Simulation summary

When a C atom (bonded to 2 H, O and C) of intact adsorbed BuOH on clean (0001) surface of cobalt (adsorption density 1.19 nm⁻²) is calculated with r2SCAN ΔSCF on r2SCAN+rVV10 geometries (remark: its lab check passed, but had no case like this), the core-level C 1s binding energy (from the Fermi level, calibrated to one measured line) is 286.46 eV.
We ran BEEF-vdW + harmonic transition-state theory on rescaled rev-vdW-DF2 geometries and vibrations on F migration toward the Co/Si-terminated (110) face of CoSi$_2$ from just beneath it (most weakly bound atom of a 9.9 atoms/nm² F adlayer (8 per cell), the rest remaining adsorbed, from its most stable site at a depth of 2.15–4.3 Å to its most stable subsurface site within 2.15 Å of the surface) (remark: not checked against measurements; the shallow and deep sites lie at nearly one depth; the layer reconstructs the surface, and other reconstructions may be lower; a host atom moved far off its site) and found that its log10 of the rate constant in s⁻¹ (200 °C) is 6.3, its log10 of the rate constant in s⁻¹ (300 °C) is 7.4 and its log10 of the rate constant in s⁻¹ (400 °C) is 8.2.
We ran GGA-PBEsol on Si at the Σ5 (001) twist grain boundary in fcc Al (1.25 solute atoms per nm²) (remark: the same calculation in r2SCAN missed its lab check) and found that its segregation energy from its most stable site in bulk Al (negative if bound) (most stable site) is -0.20 eV.
We ran r²SCAN on an isolated 1.06 nm thick (110) slab of AuAl$_2$ (purple plague) [Fm$\bar{3}$m] (conduction along [001] at 300 K, 5 atomic planes thick) (remark: not checked against measurements) and found that its ballistic conductance per width is 8.79 G₀/nm, its ballistic conductance per cross-sectional area is 0.642 ×10¹⁵ S/m², its ratio to the bulk's ballistic conductance per area is 0.875 and its ratio to the bulk's conductivity (at the same constant relaxation time) is 0.614.